Relaxed structures from a DFT study of CH3 adsorbed on Ir(211) precovered with 1.6 (Cp) per nm²

They can include metastable forms and reference structures, such as a clean host or a free molecule. Learned potentials proposed many of the starting structures, and made any amorphous part.

A slab (C16H18Ir120), relaxed in rev-vdW-DF2 with the first 60 atoms held:
154
Lattice="13.643 0 0 -2.7286 13.3674 0 0 0 25" pbc="T T F"
Ir 6.822 0 6
Ir -0.273 1.337 6
Ir 6.276 2.674 6
Ir -0.819 4.01 6
Ir 5.73 5.347 6
Ir -1.364 6.684 6
Ir 5.184 8.02 6
Ir -1.91 9.357 6
Ir 4.639 10.694 6
Ir -2.456 12.031 6
Ir 2.183 0.446 6.788
Ir 8.732 1.782 6.788
Ir 1.637 3.119 6.788
Ir 8.186 4.456 6.788
Ir 1.091 5.792 6.788
Ir 7.64 7.129 6.788
Ir 0.546 8.466 6.788
Ir 7.094 9.803 6.788
Ir 0 11.139 6.788
Ir 6.549 12.476 6.788
Ir 11.187 0.891 7.575
Ir 4.093 2.228 7.575
Ir 10.642 3.565 7.575
Ir 3.547 4.901 7.575
Ir 10.096 6.238 7.575
Ir 3.002 7.575 7.575
Ir 9.55 8.912 7.575
Ir 2.456 10.248 7.575
Ir 9.004 11.585 7.575
Ir 1.91 12.922 7.575
Ir 0 0 8.363
Ir 6.549 1.337 8.363
Ir -0.546 2.674 8.363
Ir 6.003 4.01 8.363
Ir -1.091 5.347 8.363
Ir 5.457 6.684 8.363
Ir -1.637 8.02 8.363
Ir 4.912 9.357 8.363
Ir -2.183 10.694 8.363
Ir 4.366 12.031 8.363
Ir 9.004 0.446 9.151
Ir 1.91 1.782 9.151
Ir 8.459 3.119 9.151
Ir 1.364 4.456 9.151
Ir 7.913 5.792 9.151
Ir 0.819 7.129 9.151
Ir 7.367 8.466 9.151
Ir 0.273 9.803 9.151
Ir 6.822 11.139 9.151
Ir -0.273 12.476 9.151
Ir 4.366 0.891 9.938
Ir 10.914 2.228 9.938
Ir 3.82 3.565 9.938
Ir 10.369 4.901 9.938
Ir 3.274 6.238 9.938
Ir 9.823 7.575 9.938
Ir 2.729 8.912 9.938
Ir 9.277 10.248 9.938
Ir 2.183 11.585 9.938
Ir 8.732 12.922 9.938
Ir 13.344 1.34 10.726
Ir 6.254 2.672 10.725
Ir 12.801 4.006 10.731
Ir 5.706 5.337 10.728
Ir 12.253 6.673 10.726
Ir 5.159 8.017 10.718
Ir 11.704 9.347 10.715
Ir 4.615 10.688 10.714
Ir 11.16 12.029 10.717
Ir 4.069 13.365 10.722
Ir 2.156 0.45 11.453
Ir 8.705 1.785 11.484
Ir 1.613 3.125 11.48
Ir 8.168 4.44 11.476
Ir 1.071 5.772 11.477
Ir 7.619 7.119 11.453
Ir 0.512 8.448 11.454
Ir 7.065 9.799 11.451
Ir -0.033 11.134 11.455
Ir 6.526 12.479 11.459
Ir 11.194 0.892 12.322
Ir 4.104 2.247 12.302
Ir 10.643 3.554 12.288
Ir 3.549 4.901 12.288
Ir 10.105 6.224 12.282
Ir 3.013 7.549 12.275
Ir 9.54 8.938 12.29
Ir 2.459 10.243 12.252
Ir 9.005 11.59 12.274
Ir 1.923 12.934 12.26
Ir 0.003 0.001 13.108
Ir 6.537 1.336 13.122
Ir -0.541 2.676 13.136
Ir 6.007 4.014 13.133
Ir -1.089 5.343 13.127
Ir 5.453 6.681 13.123
Ir 11.994 8.022 13.144
Ir 4.903 9.342 13.144
Ir -2.176 10.694 13.094
Ir 4.364 12.022 13.141
Ir 8.973 0.406 13.767
Ir 1.895 1.736 13.769
Ir 7.869 5.817 13.758
Ir 0.774 7.161 13.759
Ir 7.339 8.459 13.771
Ir 0.24 9.796 13.774
Ir 6.765 11.115 13.751
Ir -0.283 12.468 13.781
Ir 8.395 3.117 13.909
Ir 1.302 4.449 13.91
Ir 9.721 7.551 14.49
Ir 2.621 8.928 14.49
Ir 2.088 11.531 14.485
Ir 4.275 0.822 14.554
Ir 10.823 2.196 14.562
Ir 3.737 3.53 14.557
Ir 10.277 4.927 14.561
Ir 3.176 6.267 14.559
Ir 9.24 10.195 14.633
Ir 8.682 12.869 14.56
C 8.584 3.183 16.09
C 1.501 4.499 16.092
H -2.041 11.193 16.183
C 10.52 11.26 16.279
C 9.662 2.182 16.375
C 2.599 3.518 16.381
C 9.227 4.505 16.389
C 2.12 5.835 16.385
C 9.783 12.542 16.366
C 5.072 0.836 16.482
H 7.583 2.993 16.495
H 0.499 4.293 16.491
H 5.762 1.687 16.583
C 8.331 10.709 16.64
C 8.389 12.197 16.59
H 13.005 0.091 16.695
H 9.414 1.177 16.717
H 2.386 2.508 16.734
C 10.901 2.863 16.657
C 3.825 4.228 16.651
C 10.629 4.312 16.66
H 8.646 5.356 16.746
C 3.526 5.67 16.655
H 1.523 6.678 16.736
C 9.67 10.188 16.721
H 2.886 13.274 16.715
H 7.437 10.155 16.921
H 9.988 9.224 17.114
H 4.231 0.949 17.186
H 11.752 2.426 17.184
H 4.69 3.806 17.162
H 11.272 5.032 17.168
H 4.157 6.401 17.16
H 7.677 12.801 17.154

A slab (C16H18Ir120), relaxed in rev-vdW-DF2 with the first 60 atoms held:
154
Lattice="13.643 0 0 -2.7286 13.3674 0 0 0 25" pbc="T T F"
Ir 6.822 0 6
Ir -0.273 1.337 6
Ir 6.276 2.674 6
Ir -0.819 4.01 6
Ir 5.73 5.347 6
Ir -1.364 6.684 6
Ir 5.184 8.02 6
Ir -1.91 9.357 6
Ir 4.639 10.694 6
Ir -2.456 12.031 6
Ir 2.183 0.446 6.788
Ir 8.732 1.782 6.788
Ir 1.637 3.119 6.788
Ir 8.186 4.456 6.788
Ir 1.091 5.792 6.788
Ir 7.64 7.129 6.788
Ir 0.546 8.466 6.788
Ir 7.094 9.803 6.788
Ir 0 11.139 6.788
Ir 6.549 12.476 6.788
Ir 11.187 0.891 7.575
Ir 4.093 2.228 7.575
Ir 10.642 3.565 7.575
Ir 3.547 4.901 7.575
Ir 10.096 6.238 7.575
Ir 3.002 7.575 7.575
Ir 9.55 8.912 7.575
Ir 2.456 10.248 7.575
Ir 9.004 11.585 7.575
Ir 1.91 12.922 7.575
Ir 0 0 8.363
Ir 6.549 1.337 8.363
Ir -0.546 2.674 8.363
Ir 6.003 4.01 8.363
Ir -1.091 5.347 8.363
Ir 5.457 6.684 8.363
Ir -1.637 8.02 8.363
Ir 4.912 9.357 8.363
Ir -2.183 10.694 8.363
Ir 4.366 12.031 8.363
Ir 9.004 0.446 9.151
Ir 1.91 1.782 9.151
Ir 8.459 3.119 9.151
Ir 1.364 4.456 9.151
Ir 7.913 5.792 9.151
Ir 0.819 7.129 9.151
Ir 7.367 8.466 9.151
Ir 0.273 9.803 9.151
Ir 6.822 11.139 9.151
Ir -0.273 12.476 9.151
Ir 4.366 0.891 9.938
Ir 10.914 2.228 9.938
Ir 3.82 3.565 9.938
Ir 10.369 4.901 9.938
Ir 3.274 6.238 9.938
Ir 9.823 7.575 9.938
Ir 2.729 8.912 9.938
Ir 9.277 10.248 9.938
Ir 2.183 11.585 9.938
Ir 8.732 12.922 9.938
Ir 13.342 1.333 10.714
Ir 6.253 2.673 10.719
Ir 12.798 4.014 10.724
Ir 5.709 5.346 10.722
Ir 12.257 6.68 10.731
Ir 5.159 8.01 10.729
Ir 11.71 9.346 10.725
Ir 4.611 10.69 10.719
Ir 11.157 12.021 10.715
Ir 4.066 13.359 10.716
Ir 2.15 0.439 11.455
Ir 8.708 1.786 11.46
Ir 1.611 3.124 11.453
Ir 8.159 4.46 11.482
Ir 1.069 5.798 11.48
Ir 7.622 7.113 11.475
Ir 0.528 8.447 11.479
Ir 7.073 9.791 11.452
Ir -0.031 11.122 11.454
Ir 6.519 12.471 11.452
Ir 11.186 0.895 12.272
Ir 4.097 2.241 12.263
Ir 10.651 3.565 12.321
Ir 3.562 4.919 12.295
Ir 10.1 6.228 12.288
Ir 3.006 7.568 12.291
Ir 9.563 8.897 12.284
Ir 2.466 10.236 12.283
Ir 8.993 11.61 12.29
Ir 1.907 12.938 12.28
Ir 6.557 1.332 13.123
Ir -0.543 2.674 13.108
Ir 5.998 4.016 13.122
Ir -1.085 5.348 13.135
Ir 5.462 6.686 13.131
Ir -1.632 8.014 13.128
Ir 4.907 9.355 13.122
Ir 11.452 10.696 13.144
Ir 4.361 12.018 13.146
Ir -2.726 13.362 13.098
Ir 8.952 0.422 13.751
Ir 1.863 1.761 13.768
Ir 8.432 3.082 13.767
Ir 1.352 4.405 13.765
Ir 7.324 8.492 13.757
Ir 0.231 9.831 13.763
Ir 6.793 11.131 13.771
Ir -0.307 12.468 13.772
Ir 7.852 5.787 13.905
Ir 0.764 7.115 13.911
Ir 4.304 0.85 14.527
Ir 3.728 3.482 14.542
Ir 9.176 10.223 14.491
Ir 2.075 11.592 14.498
Ir 10.873 2.177 14.56
Ir 10.281 4.869 14.563
Ir 3.201 6.18 14.563
Ir 9.73 7.6 14.562
Ir 2.637 8.932 14.557
Ir 8.693 12.868 14.634
C 8.032 5.848 16.085
C 0.965 7.159 16.093
H 0.137 0.451 16.188
C 12.699 0.538 16.279
H 4.513 1.292 16.348
C 4.352 2.465 16.265
C 11.983 1.834 16.36
C 9.114 4.852 16.373
C 2.062 6.177 16.388
C 8.67 7.173 16.386
C 1.584 8.495 16.384
H 7.027 5.653 16.481
H -0.037 6.953 16.491
C 10.501 0.028 16.64
C 10.584 1.514 16.59
H 5.322 2.857 16.608
H 12.493 2.743 16.685
H 8.872 3.845 16.713
H 1.848 5.17 16.747
C 10.35 5.537 16.659
C 3.287 6.888 16.658
C 10.072 6.986 16.662
H 8.084 8.022 16.739
C 2.99 8.33 16.655
H 0.988 9.337 16.736
C 9.101 12.85 16.727
H 6.867 12.856 16.913
H 3.56 2.598 17.02
H 9.399 11.881 17.124
H 9.889 2.131 17.161
H 11.201 5.104 17.187
H 4.154 6.467 17.169
H 10.71 7.707 17.174
H 3.622 9.063 17.157

A slab (C16H18Ir120), relaxed in rev-vdW-DF2 with the first 60 atoms held:
154
Lattice="13.643 0 0 -2.7286 13.3674 0 0 0 25" pbc="T T F"
Ir 6.822 0 6
Ir -0.273 1.337 6
Ir 6.276 2.674 6
Ir -0.819 4.01 6
Ir 5.73 5.347 6
Ir -1.364 6.684 6
Ir 5.184 8.02 6
Ir -1.91 9.357 6
Ir 4.639 10.694 6
Ir -2.456 12.031 6
Ir 2.183 0.446 6.788
Ir 8.732 1.782 6.788
Ir 1.637 3.119 6.788
Ir 8.186 4.456 6.788
Ir 1.091 5.792 6.788
Ir 7.64 7.129 6.788
Ir 0.546 8.466 6.788
Ir 7.094 9.803 6.788
Ir 0 11.139 6.788
Ir 6.549 12.476 6.788
Ir 11.187 0.891 7.575
Ir 4.093 2.228 7.575
Ir 10.642 3.565 7.575
Ir 3.547 4.901 7.575
Ir 10.096 6.238 7.575
Ir 3.002 7.575 7.575
Ir 9.55 8.912 7.575
Ir 2.456 10.248 7.575
Ir 9.004 11.585 7.575
Ir 1.91 12.922 7.575
Ir 0 0 8.363
Ir 6.549 1.337 8.363
Ir -0.546 2.674 8.363
Ir 6.003 4.01 8.363
Ir -1.091 5.347 8.363
Ir 5.457 6.684 8.363
Ir -1.637 8.02 8.363
Ir 4.912 9.357 8.363
Ir -2.183 10.694 8.363
Ir 4.366 12.031 8.363
Ir 9.004 0.446 9.151
Ir 1.91 1.782 9.151
Ir 8.459 3.119 9.151
Ir 1.364 4.456 9.151
Ir 7.913 5.792 9.151
Ir 0.819 7.129 9.151
Ir 7.367 8.466 9.151
Ir 0.273 9.803 9.151
Ir 6.822 11.139 9.151
Ir -0.273 12.476 9.151
Ir 4.366 0.891 9.938
Ir 10.914 2.228 9.938
Ir 3.82 3.565 9.938
Ir 10.369 4.901 9.938
Ir 3.274 6.238 9.938
Ir 9.823 7.575 9.938
Ir 2.729 8.912 9.938
Ir 9.277 10.248 9.938
Ir 2.183 11.585 9.938
Ir 8.732 12.922 9.938
Ir 6.796 -0.001 10.725
Ir 13.343 1.336 10.717
Ir 6.254 2.665 10.722
Ir 12.797 4.005 10.726
Ir 5.706 5.339 10.722
Ir 12.253 6.683 10.726
Ir 5.155 8.021 10.716
Ir 11.711 9.351 10.719
Ir 4.609 10.688 10.726
Ir 11.165 12.021 10.717
Ir 1.617 3.118 11.448
Ir 7.067 9.797 11.448
Ir 2.154 0.436 11.457
Ir 8.699 1.785 11.482
Ir 8.165 4.438 11.487
Ir 1.073 5.795 11.456
Ir 7.615 7.117 11.452
Ir 0.517 8.467 11.481
Ir -0.024 11.124 11.48
Ir 6.522 12.477 11.452
Ir 11.197 0.907 12.287
Ir 4.088 2.255 12.295
Ir 10.643 3.554 12.284
Ir 3.553 4.906 12.279
Ir 10.112 6.225 12.286
Ir 3.005 7.574 12.316
Ir 9.547 8.927 12.285
Ir 2.454 10.238 12.281
Ir 9.006 11.6 12.267
Ir 1.923 12.906 12.279
Ir 13.631 0.007 13.117
Ir 6.545 1.329 13.146
Ir -0.539 2.669 13.136
Ir 6.009 4.004 13.096
Ir -1.086 5.337 13.136
Ir 5.458 6.697 13.106
Ir 11.999 8.014 13.138
Ir 4.913 9.357 13.143
Ir -2.181 10.692 13.116
Ir 4.365 12.021 13.134
Ir 8.987 0.396 13.763
Ir 1.888 1.777 13.774
Ir 1.316 4.431 13.753
Ir 7.883 5.824 13.762
Ir 0.786 7.093 13.764
Ir 7.332 8.458 13.772
Ir 6.769 11.116 13.768
Ir -0.318 12.503 13.758
Ir 8.408 3.103 13.913
Ir 0.207 9.801 13.897
Ir 4.263 0.865 14.493
Ir 9.716 7.584 14.504
Ir 9.216 10.208 14.533
Ir 8.639 12.84 14.539
Ir 10.845 2.167 14.553
Ir 3.783 3.511 14.643
Ir 10.28 4.917 14.558
Ir 3.224 6.191 14.56
Ir 2.632 8.88 14.556
Ir 2.086 11.609 14.556
C 8.623 3.13 16.098
C 0.381 9.861 16.079
H 6.14 4.563 16.172
C 5.06 4.614 16.282
H 9.418 10.647 16.349
C 9.253 11.821 16.264
C 9.723 2.15 16.385
C 9.243 4.468 16.39
C 4.312 5.886 16.372
C 1.458 8.861 16.365
C 1.025 11.183 16.38
H 7.632 2.91 16.516
H -0.625 9.668 16.472
C 10.949 2.86 16.648
C 2.88 4.038 16.646
C 2.923 5.526 16.593
H 10.218 12.218 16.611
H 9.509 1.142 16.741
C 4.226 3.53 16.726
C 10.651 4.301 16.651
H 4.798 6.808 16.698
H 1.21 7.854 16.7
C 2.697 9.54 16.653
C 2.426 10.989 16.656
H 0.444 12.035 16.735
H 8.654 5.31 16.756
H 1.994 3.476 16.936
H 8.455 11.948 17.012
H 11.822 2.437 17.148
H 4.553 2.571 17.124
H 11.285 5.033 17.152
H 2.203 6.126 17.152
H 3.549 9.104 17.178
H 3.072 11.706 17.163
